crystal; space group; case; method; result; lab value
cubic Laves phase Co₂Ti; -; (110) plane strained biaxially by +3%; PET-MAD-S 1.6 (machine-learned potential); lowest optical phonon at the zone centre (negative if imaginary) -48.26 cm⁻¹; -
Sn₂SrTe₃; P-3m1; -; DFT-PBEsol; lowest optical phonon at the zone centre (negative if imaginary) 49.92 cm⁻¹; -
NbWS₄; P-6m2; -; HSE06+D3(BJ); lowest optical phonon at the zone centre (negative if imaginary) 33.00 cm⁻¹; -
GeSiCSn; R3m; -; hybrid DFT (HSE06); lowest optical phonon at the zone centre (negative if imaginary) 94.95 cm⁻¹; -
Al₄NiLaGe₂; R-3m; (0001) plane strained biaxially by -1%; DFT (r2SCAN); lowest optical phonon at the zone centre (negative if imaginary) 87.21 cm⁻¹; -
cubic BaZrO3; Pm-3m; -; SG4; "lowest optical phonon at the zone centre (negative if imaginary) 89.02 cm⁻¹; mean electronic relative permittivity 4.938; long-wavelength refractive index (mean over directions) 2.222; birefringence (extraordinary less ordinary index) 0.000"; electronic permittivity = 4
A15 Cr₃Ge; -; (111) plane strained biaxially by -4.5%; DFT (r2SCAN); lowest optical phonon at the zone centre (negative if imaginary) 171.9 cm⁻¹; -
SnCuZr; P6₃mc; -; HISS; lowest optical phonon at the zone centre (negative if imaginary) 79.36 cm⁻¹; -
Ag2CdPbS4; I-42m; -; PET-MAD-S 1.6+D3(BJ) (machine-learned potential); lowest optical phonon at the zone centre (negative if imaginary) 30.72 cm⁻¹; -
Hf2ZrSe4Te2; P3m1; -; r²SCAN+rVV10; lowest optical phonon at the zone centre (negative if imaginary) 17.53 cm⁻¹; -
GaPd₄; Cmmm; -; DFT-PBEsol; lowest optical phonon at the zone centre (negative if imaginary) 111.4 cm⁻¹; -
AgPd₂Hf; P4/mmm; -; DFT-PBEsol; lowest optical phonon at the zone centre (negative if imaginary) 54.59 cm⁻¹; -
ZnAg₂SiO₄; Pc; (001) plane strained biaxially by +3%; hybrid DFT (HSE06); lowest optical phonon at the zone centre (negative if imaginary) 44.07 cm⁻¹; -
Ga₂NiS₄; I-4; -; MACE-MPA-0 (machine-learned potential); lowest optical phonon at the zone centre (negative if imaginary) 79.34 cm⁻¹; -
GaTlRb₂Se₆; Cm; -; DFT (r2SCAN); lowest optical phonon at the zone centre (negative if imaginary) -130.5 cm⁻¹; -
Al₅P₄As; R3m; -; GFN1-xTB (tight binding); lowest optical phonon at the zone centre (negative if imaginary) 51.12 cm⁻¹; -
TiWSi₂; P4mm; -; DFT-PBEsol; "lowest optical phonon at the zone centre (negative if imaginary) 190.3 cm⁻¹; resistivity from phonons at 300 K (in the basal plane) 11.28 μΩ cm; resistivity from phonons at 300 K (along c) 27.07 μΩ cm; electron-phonon coupling constant λ 0.366; electrons' mean free path at 300 K 8.352 nm"; -
Co₅Cu; P-62m; -; DFT-PBEsol; lowest optical phonon at the zone centre (negative if imaginary) 157.7 cm⁻¹; -
Ga2AlB2P5; Cm; on the lattice of Ga2AlB2As5; DFT-PBEsol; lowest optical phonon at the zone centre (negative if imaginary) 97.81 cm⁻¹; -
AgPt₃; Cmmm; -; DFT (r2SCAN); lowest optical phonon at the zone centre (negative if imaginary) 82.80 cm⁻¹; -
Ru₂SrO₆; P-31m; (10-10) plane strained biaxially by -1.6%; PET-MAD-S 1.6 (machine-learned potential); lowest optical phonon at the zone centre (negative if imaginary) 108.3 cm⁻¹; -
Ni₂ScLa; Amm2; -; DFT-PBEsol; lowest optical phonon at the zone centre (negative if imaginary) 92.77 cm⁻¹; -
AlGa₂BSb₄; P3m1; -; MACE-MPA-0 (machine-learned potential); lowest optical phonon at the zone centre (negative if imaginary) 38.94 cm⁻¹; -
SeOF₂; P2₁/m; under 3 GPa pressure; PBEsol+D3; lowest optical phonon at the zone centre (negative if imaginary) 89.69 cm⁻¹; -